First-principles data

1. an isolated pair of neutral Be and Na atoms, lowest electronic state found, spin-unrestricted: scalar-relativistic r2SCAN number of excess majority-spin electrons at a distance of 2 Å 1, number of excess majority-spin electrons at a distance of 2.2 Å 1, number of excess majority-spin electrons at a distance of 2.4 Å 1, number of excess majority-spin electrons at a distance of 2.6 Å 1